DFT results

Formula & Symmetry & System & Functional & Strain energy Es [meV per atom] & Average in-plane normal stress (+ tensile, − compressive) [GPa] \\
\hline
ScIn2GaN4 & Cm & -1% (001) biaxial strain & DFT-LDA & 2.053 & -2.386 \\